triclinic In₂₃ZnBeAg₇As₁₆Se₁₆ (space group No. 1) was studied in HSEsol, where its atomic volume equals 27 Å^3/atom.

a (114)-oriented tetragonal SnCaTe₂ surface (space group No. 123) was studied in r2SCAN+rVV10, where its surface energy equals 0.5 J/m^2.

Within r2SCAN, cubic Ti₁₃O₁₅ (space group No. 223) is found to have a net spin moment of 0.0 Bohr magnetons per atom.

Within r2SCAN, a (112)-oriented orthorhombic RuK₄Sb₃F₂₄ surface (space group No. 47) is found to have an ionization potential (IP) of 8.7 eV.

Gd2Si2O7 (space group P21/c) was studied in HSE06, where its calculated VBM–CBM gap equals 6.4 eV.

Cd4Zn12Se15 (space group I-43m) was studied in r2SCAN, where its atomic volume equals 23 Å^3/atom.

Within r2SCAN+rVV10, rhombohedral TaCaN₂ (space group No. 166) is found to have an atomic volume of 12 Å^3/atom.

Within r2SCAN+rVV10, Ag15AlSn7TcSe8S16 (space group P1) is found to have a largest local moment of 3.05 μ_B, a μ_0M_s of 0.00 T and an energy change from FM to the most stable non-FM ordering of -4 meV per magnetic atom.

ScMoAl (space group Pnma) was studied in r2SCAN, where its elastic shear modulus equals 62 GPa and its tensile modulus equals 157 GPa.

triclinic Bi₂Si₂O₇ (space group No. 2) (no spin) was studied in B3LYP, where its calculated VBM–CBM gap equals 5.1 eV.

The (010) surface of VNiB3 (space group Cmcm) (no spin) was studied in PBEsol, where its work function φ equals 5.2 eV.

triclinic In₂Be₁₅Mg₇Te₂₄ (space group No. 1) was studied in HSEsol, where its calculated VBM–CBM gap equals 1.2 eV.

a (100)-oriented tetragonal trihafnium tetranitride surface (space group No. 139) was studied in r2SCAN, where its surface energy equals 1.1 J/m^2.

tetragonal Ti₃ScC₃N (space group No. 129) was studied in r2SCAN, where its elastic shear modulus equals 188 GPa and its tensile modulus equals 450 GPa.

Within PBEsol, a (311)-oriented cubic Re₃Hf₃N surface (space group No. 227) is found to have a surface energy of 3.0 J/m^2.

β′-arsenic(III) telluride (space group No. 11) was studied in r2SCAN+rVV10, where its density equals 6.18 g/cm^3, its energy above the lowest-energy combination of other phases equals 16 meV atom⁻¹ and its energy of cohesion equals 2.72 eV atom⁻¹. Experiment gives As2Te3 (C2/m) a cohesive energy of 2.64 eV per atom (heats of formation). Experiment gives As2Te3 (monoclinic, C2/m) a density of 6.25 g/cm³.

orthorhombic Mo₂NbCrO₁₀ (space group No. 26) was studied in r2SCAN+U, where its E_form equals -2.3 eV atom⁻¹.

Al4Si3O12 (space group P21212) was studied in r2SCAN, where its E_form equals -3.1 eV atom⁻¹.

monoclinic HfTeCl₃ (space group No. 13) was studied in r2SCAN, where its elastic shear modulus equals 4 GPa and its tensile modulus equals 10 GPa.

Within r2SCAN, full-Heusler VFe₂Si is found to have a net spin moment of 0.0 Bohr magnetons per atom.

a (001)-oriented monoclinic Rh₄GeSbAs₂ surface (space group No. 6) was studied in r2SCAN, where its r2SCAN molecular adsorption energy of H₂ equals -0.11 eV.

a (001)-oriented olivine-type LuNaSiO₄ surface was studied in r2SCAN (remark: may be polar), where its surface energy equals 1.4 J/m^2.

Within r2SCAN, triclinic NbTi₈Si₁₅O₄₇N (space group No. 1) is found to have an E_form of -3.0 eV atom⁻¹.

Within r2SCAN, tetragonal Al₂BaC₂ (space group No. 139) is found to have a density of 4.59 g/cm^3, an energy above the lowest-energy combination of other phases of 17 meV atom⁻¹ and an energy of cohesion of 5.10 eV atom⁻¹.